DFT results

r²SCAN on r²SCAN+rVV10 geometries run on clean (110) surface of RuAl, O atom (in C2CoNO3; bonded to N) of reacted Co(CO)3(NO) (split into C2CoNO3 (on Al and Ru) and CO (on Ru)), coverage 1.00 × 10¹⁴ cm⁻² (remark: other products may be lower) finished: ground-state Bader charge of O = -0.45 e, Q_Bader of O (final state, incl. core-hole charge) = -0.46 e, Bader electrons gained by the adsorbate upon core-hole creation (overestimates the charge transfer) = 0.99
r²SCAN+rVV10 run on HfCl4/Si(111):OH, with each top-layer Si bonded to a single OH, coverage 0.87 × 10¹⁴ cm⁻², molecular state (remark: an idealized termination) finished: distortion energy of the surface on adsorption = 1.42 eV, energy cost of distorting the adsorbate from its free geometry to its adsorbed geometry = 1.56 eV, interaction energy of the deformed adsorbate and surface = -4.12 eV, nonlocal correlation contribution to the adsorption energy (dispersion) = -0.50 eV, change in zero-point energy upon adsorption = 0.02 eV, maximum adsorbate vibrational wavenumber (harmonic approximation) = 372 1/cm